First-principles data

Formula; Case; Method; Remark; Result
the reaction CH2C(CH2)CHO* → CH2C(CH2)CO* + H* on Ru(10-11); -; harmonic transition-state theory on r2SCAN+rVV10//rev-vdW-DF2; the same calculation in rev-vdW-DF2 missed its lab check on barriers; "log10(k1/s⁻¹), forward step, T = 200 °C 8.6; log10(k1/s⁻¹), forward step, T = 300 °C 9.4; log10(k1/s⁻¹), forward step, T = 400 °C 10.0; log10 of the reverse rate constant in s⁻¹ at 300 °C, per site at unit coverages 6.6"
F–H bond cleavage in adsorbed HF on Co(0001), leaving F* and H*; -; harmonic transition-state theory on r2SCAN+rVV10//rev-vdW-DF2; the same calculation in rev-vdW-DF2 missed its lab check on barriers; "log10(k1/s⁻¹), forward step, T = 200 °C 8.1; log10(k1/s⁻¹), forward step, T = 300 °C 8.7; log10(k1/s⁻¹), forward step, T = 400 °C 9.1; log10 of the reverse rate constant in s⁻¹ at 300 °C, per site at unit coverages -1.3; log10 of the reactive sticking probability at 300 °C -3.0"
elementary step CH3OH* → CH2OH* + H* on F-covered Mo(110) with 10.7 preadsorbed F atoms per nm²; 1.12 nm² cell; harmonic transition-state theory on r2SCAN+rVV10//rev-vdW-DF2; "the same calculation in rev-vdW-DF2 missed its lab check on clean surfaces' barriers; the layer rearranges into a lower form than its reference; the layer has a lower arrangement that the search missed; the barrier may be too high, as the path starts above the reactants' lowest state; counts from the reactant's rearranged layer; the top may be too high, as its layer is in a higher form than the reactant's"; "log10(k1/s⁻¹), forward step, T = 200 °C 2.3; log10(k1/s⁻¹), forward step, T = 300 °C 4.1; log10(k1/s⁻¹), forward step, T = 400 °C 5.4"
reaction SiClI* → SiI* + Cl* on Ru/Si-terminated CsCl-type RuSi(110); -; harmonic transition-state theory on RPBE//rev-vdW-DF2; -; "log10(k1/s⁻¹), forward step, T = 200 °C 6.3; log10(k1/s⁻¹), forward step, T = 300 °C 7.4; log10(k1/s⁻¹), forward step, T = 400 °C 8.2; log10 of the reverse rate constant in s⁻¹ at 300 °C, per site at unit coverages 11.1"
SiH2Cl2* decomposition to SiH2Cl* + Cl* on the Si termination of C49-TiSi2(021) in the a < c < b cell setting; -; harmonic transition-state theory on RPBE//rev-vdW-DF2; "DFT didn't follow the whole path; the reactant is unbound in this method, so this means little"; "log10(k1/s⁻¹), forward step, T = 200 °C 3.1; log10(k1/s⁻¹), forward step, T = 300 °C 4.6; log10(k1/s⁻¹), forward step, T = 400 °C 5.6"
reaction H2* → 2 H* on Ir(111) precovered with 1.2 (MeCp) per nm²; 1.61 nm² cell; harmonic transition-state theory on rev-vdW-DF2; "this method missed its lab check on clean surfaces' barriers; a stray imaginary mode, so a lower structure may lie near; the saddle is mainly another motion than the bond's breaking"; "log10(k1/s⁻¹), forward step, T = 200 °C 11.1; log10(k1/s⁻¹), forward step, T = 300 °C 11.3; log10(k1/s⁻¹), forward step, T = 400 °C 11.5; log10 of the reverse rate constant in s⁻¹ at 300 °C, per site at unit coverages 7.1; decadic logarithm of the reactive sticking coefficient at 300 °C in the absence of blocking by the layer -0.8"
F atom transfer from adsorbed SiFN(CH3)2 to the Si-terminated NbSi2(10-12) surface, leaving SiN(CH3)2*; -; harmonic transition-state theory on optB88-vdW//rev-vdW-DF2; the same calculation in rev-vdW-DF2 missed its lab check on barriers; "log10(k1/s⁻¹), forward step, T = 200 °C 4.6; log10(k1/s⁻¹), forward step, T = 300 °C 6.3; log10(k1/s⁻¹), forward step, T = 400 °C 7.4; log10 of the reverse rate constant in s⁻¹ at 300 °C, per site at unit coverages 5.3"
Zn(C2H5)F(ads) → Zn(C2H5)(ads) + F(ads) on the W(110) surface; -; harmonic transition-state theory on optB88-vdW//rev-vdW-DF2; "the same calculation in rev-vdW-DF2 missed its lab check on barriers; an adsorbate has partly split; no saddle, as the path falls straight to the products"; "log10(k1/s⁻¹), forward step, T = 200 °C 12.4; log10(k1/s⁻¹), forward step, T = 300 °C 12.3; log10(k1/s⁻¹), forward step, T = 400 °C 12.3"
I atom transfer from adsorbed SiClI3 to the Si-terminated TaSi2(10-12) surface, leaving SiClI2*; -; harmonic transition-state theory on optB88-vdW//rev-vdW-DF2; the same calculation in rev-vdW-DF2 missed its lab check on barriers; "log10(k1/s⁻¹), forward step, T = 200 °C 11.6; log10(k1/s⁻¹), forward step, T = 300 °C 11.8; log10(k1/s⁻¹), forward step, T = 400 °C 11.9; log10 of the reactive sticking probability at 300 °C 0.0"
reaction MoCl* → Mo* + Cl* on Mo/N-terminated β-Mo2N(001); -; harmonic transition-state theory on rev-vdW-DF2; this method missed its lab check on barriers; "log10(k1/s⁻¹), forward step, T = 200 °C 6.4; log10(k1/s⁻¹), forward step, T = 300 °C 7.5; log10(k1/s⁻¹), forward step, T = 400 °C 8.2; log10 of the reverse rate constant in s⁻¹ at 300 °C, per site at unit coverages 11.2"
CoH(PF2)(PF3)2* → Co(PF2)(PF3)2* + H* on Al/Co-terminated CoAl(110); -; harmonic transition-state theory on optB88-vdW//rev-vdW-DF2; "the same calculation in rev-vdW-DF2 missed its lab check on barriers; the program warned about an electronic state"; "log10(k1/s⁻¹), forward step, T = 200 °C 12.3; log10(k1/s⁻¹), forward step, T = 300 °C 12.5; log10(k1/s⁻¹), forward step, T = 400 °C 12.6; log10 of the reverse rate constant in s⁻¹ at 300 °C, per site at unit coverages 10.2"
SiHI2* ⟶ SiI2* + H* at the Si-terminated (011) facet of RhSi (MnP structure type, lattice constants b < a < c); -; harmonic transition-state theory on rev-vdW-DF2; this method missed its lab check on barriers; "log10(k1/s⁻¹), forward step, T = 200 °C 10.2; log10(k1/s⁻¹), forward step, T = 300 °C 10.7; log10(k1/s⁻¹), forward step, T = 400 °C 11.2; log10 of the reverse rate constant in s⁻¹ at 300 °C, per site at unit coverages 8.8"
MoSi2(110) surface step CH2NH(a) → CHNH(a) + H(a) (tetragonal phase, Mo/Si-terminated); -; harmonic transition-state theory on rev-vdW-DF2; this method missed its lab check on barriers; "log10(k1/s⁻¹), forward step, T = 200 °C 7.9; log10(k1/s⁻¹), forward step, T = 300 °C 8.9; log10(k1/s⁻¹), forward step, T = 400 °C 9.6; log10 of the reverse rate constant in s⁻¹ at 300 °C, per site at unit coverages 6.9; log10 of the reactive sticking probability at 300 °C 0.0"
Cu(CH3CH(CH3)NC(CH3)NC(CH3)CH3)* → Cu* + CH3CH(CH3)NC(CH3)NC(CH3)CH3* on Cu(111); -; harmonic transition-state theory on RPBE//rev-vdW-DF2; -; "log10(k1/s⁻¹), forward step, T = 200 °C -13.5; log10(k1/s⁻¹), forward step, T = 300 °C -9.4; log10(k1/s⁻¹), forward step, T = 400 °C -6.4; log10 of the reverse rate constant in s⁻¹ at 300 °C, per site at unit coverages 8.5"
reaction iPr-amd* → CH3CH(CH3)NC(CH3)NC(CH3)CH3* + H* on Co/Si-terminated CoSi(100); iPr-amd: N,N'-diisopropylacetamidinate; harmonic transition-state theory on optB88-vdW//rev-vdW-DF2; the same calculation in rev-vdW-DF2 missed its lab check on barriers; "log10(k1/s⁻¹), forward step, T = 200 °C 3.4; log10(k1/s⁻¹), forward step, T = 300 °C 5.0; log10(k1/s⁻¹), forward step, T = 400 °C 6.1; log10 of the reverse rate constant in s⁻¹ at 300 °C, per site at unit coverages 7.6"
dissociation of adsorbed Al(C2H5)Cl into Al(C2H5)* and Cl* on Al-terminated θ-CuAl2(001); -; harmonic transition-state theory on r2SCAN+rVV10//rev-vdW-DF2; the same calculation in rev-vdW-DF2 missed its lab check on barriers; "log10(k1/s⁻¹), forward step, T = 200 °C 7.3; log10(k1/s⁻¹), forward step, T = 300 °C 8.3; log10(k1/s⁻¹), forward step, T = 400 °C 9.0; log10 of the reverse rate constant in s⁻¹ at 300 °C, per site at unit coverages 9.3"
SiClF2* dissociation to SiClF* and F* on NiSi(010) with mixed Ni/Si termination (indexed with b < a < c); -; harmonic transition-state theory on rev-vdW-DF2; this method missed its lab check on barriers; "log10(k1/s⁻¹), forward step, T = 200 °C 8.7; log10(k1/s⁻¹), forward step, T = 300 °C 9.4; log10(k1/s⁻¹), forward step, T = 400 °C 9.9; log10 of the reverse rate constant in s⁻¹ at 300 °C, per site at unit coverages 5.1"
the reaction Al(CH3CH(CH3)O)Cl2* → AlCl2* + CH3CH(CH3)O* on Al-terminated Al3Ti(110); -; harmonic transition-state theory on rev-vdW-DF2; this method missed its lab check on barriers; "log10(k1/s⁻¹), forward step, T = 200 °C 3.9; log10(k1/s⁻¹), forward step, T = 300 °C 5.4; log10(k1/s⁻¹), forward step, T = 400 °C 6.6; log10 of the reverse rate constant in s⁻¹ at 300 °C, per site at unit coverages 9.2; log10 of the reactive sticking probability at 300 °C 0.0"
PtCl(CO)2(ads) → PtCl(CO)(ads) + CO(ads) on PtSi(011) with Si termination, axes b < a < c; -; harmonic transition-state theory on rev-vdW-DF2; "this method missed its lab check on barriers; a bond is so stretched that an adsorbate may be little more than its pieces; the barrier may be too low, as DFT didn't follow the whole path"; "log10(k1/s⁻¹), forward step, T = 200 °C 7.8; log10(k1/s⁻¹), forward step, T = 300 °C 8.8; log10(k1/s⁻¹), forward step, T = 400 °C 9.5"
CH3OH(ads) → CH3O(ads) + H(ads) on the Rh(111) surface; -; harmonic transition-state theory on rev-vdW-DF2; this method missed its lab check on barriers; "log10(k1/s⁻¹), forward step, T = 200 °C 6.1; log10(k1/s⁻¹), forward step, T = 300 °C 7.2; log10(k1/s⁻¹), forward step, T = 400 °C 8.0; log10 of the reverse rate constant in s⁻¹ at 300 °C, per site at unit coverages 5.2; log10 of the reactive sticking probability at 300 °C -3.5"
N(CH3)2 ligand dissociation on Al/Sc-terminated Al3Sc(111) (Al(N(CH3)2)Br* → AlBr* + N(CH3)2*); -; harmonic transition-state theory on rev-vdW-DF2; "this method missed its lab check on barriers; no saddle was found on the path"; "log10(k1/s⁻¹), forward step, T = 200 °C 7.3; log10(k1/s⁻¹), forward step, T = 300 °C 8.7; log10(k1/s⁻¹), forward step, T = 400 °C 9.6; log10 of the reverse rate constant in s⁻¹ at 300 °C, per site at unit coverages 11.6"
CHC(C)CHCHC* → CHCHC* + CHCC* on Si-terminated NiSi2(111); -; harmonic transition-state theory on optB88-vdW//rev-vdW-DF2; "the same calculation in rev-vdW-DF2 missed its lab check on barriers; the surface itself rearranges"; "log10(k1/s⁻¹), forward step, T = 200 °C 2.6; log10(k1/s⁻¹), forward step, T = 300 °C 4.4; log10(k1/s⁻¹), forward step, T = 400 °C 5.7; log10 of the reverse rate constant in s⁻¹ at 300 °C, per site at unit coverages 8.1"
Al3Ta(110) surface reaction AlH(N(CH3)3) → AlH + N(CH3)3 (Al termination, all species adsorbed); -; harmonic transition-state theory on rev-vdW-DF2; this method missed its lab check on barriers; "log10(k1/s⁻¹), forward step, T = 200 °C 6.2; log10(k1/s⁻¹), forward step, T = 300 °C 7.5; log10(k1/s⁻¹), forward step, T = 400 °C 8.4; log10 of the reverse rate constant in s⁻¹ at 300 °C, per site at unit coverages 8.1"